{"compound": "zirconium disilicide", "space_group": "Cmcm, orthorhombic", "system": "bound He–vacancy pair, with the vacancy on the Zr site,, He next to 10 Si", "method": "r2SCAN+rVV10 on rescaled r2SCAN geometries", "remark": "not checked against measurements", "binding energy of interstitial helium to the vacancy excluding ZPE (positive for attraction) [eV]": 2.35, "He–vacancy binding energy (relative to interstitial He, positive for attraction, with r2SCAN ZPE correction) [eV]": 2.39}
{"compound": "Ni3Al", "space_group": "Pm-3m", "system": "He trapped at a vacancy of Al, He next to 12 Ni", "method": "PBEsol on rescaled r2SCAN geometries", "remark": "not checked against measurements; run without spin, though r2SCAN would give the crystal moments", "binding energy of interstitial helium to the vacancy excluding ZPE (positive for attraction) [eV]": 2.56, "He–vacancy binding energy (relative to interstitial He, positive for attraction, with r2SCAN ZPE correction) [eV]": 2.54}
{"compound": "cobalt monosilicide", "space_group": "P213, cubic", "system": "bound He–vacancy pair, with the vacancy on the Si site,, He next to 7 Co and 6 Si", "method": "PBEsol on rescaled r2SCAN geometries", "remark": "not checked against measurements", "binding energy of interstitial helium to the vacancy excluding ZPE (positive for attraction) [eV]": 3.79, "He–vacancy binding energy (relative to interstitial He, positive for attraction, with r2SCAN ZPE correction) [eV]": 3.80}
{"compound": "Co", "space_group": "P63/mmc", "system": "He trapped at a vacancy, ferromagnetic, He next to 12 Co", "method": "PBEsol on rescaled RPBE geometries", "remark": "not checked against measurements", "binding energy of interstitial helium to the vacancy excluding ZPE (positive for attraction) [eV]": 2.51, "E_b(He–vacancy) for interstitial He (positive = attractive, incl. RPBE ZPE) [eV]": 2.52}